At the LAK on r²SCAN geometries level, an H atom (neighbours Zn at 1.79 Å (which has 4 O), Zn at 1.97 Å (4 O), In at 2.30 Å (5 O); nearest O at 2.30 and 2.36 Å) at interstitial H (charge 0; as H on metal; nearest metals Zn at 1.8 Å, Zn at 2.0 Å, In at 2.3 Å, Ga at 2.7 Å and Ga at 3.1 Å) in amorphous InGaZnO4 cooled from the melt at 270 K/ps (remark: a learned potential made the glass; this form is never the stable one in HSE06) shows a one-third of the trace of the ¹H hyperfine tensor of 725 MHz, a principal value of A(¹H) with the smallest magnitude of 723 MHz, a ¹H HFCC (intermediate-magnitude principal component) of 725 MHz and a ¹H hyperfine coupling tensor principal component (largest in magnitude) of 727 MHz.